Simulation summary

ordered In0.5Ga1.5BP3 (space group P-4m2) by PET-OMAD-S (machine-learned potential) (remark: without LO-TO splitting) => highest Γ-point phonon frequency 638 cm⁻¹
CrRh3Pb3Sn2 (space group Fmmm) by PBE => ΔHf -0.1 eV/atom
ordered Hf0.5Zr0.5N (space group C2/m), +1.5% [001] uniaxial strain by PBE => longest N bond length in the first coordination shell 2.334 Å, mean lateral strain ε_lat -0.301 %
TiMoRu2 (space group P4/mmm) by PET-OMat-S (machine-learned potential) => single-crystal elastic constant C44 121.2 GPa, ν (Hill average) 0.305, polycrystalline longitudinal sound velocity 6.221 km s⁻¹, isotropic aggregate VS 3.294 km s⁻¹, Debye characteristic temperature from elastic data 447.3 K
ordered BaHf0.5Zr0.5Te3 (space group P-3m1), under an applied pressure of 3 GPa by PBE => density of states within about 0.2 eV of the Fermi energy 0.388 states/eV per atom
V4ZnC3 (space group P63/mmc) by PBE => calculated energy gap 0.0 eV
Ba3Sn2 (space group P43212) by HSE06 => calculated energy gap 0.8 eV
ZrVN2 (space group R-3m), under an applied pressure of 6 GPa by PET-OMat-S (machine-learned potential) => atomic volume 10 Å³/atom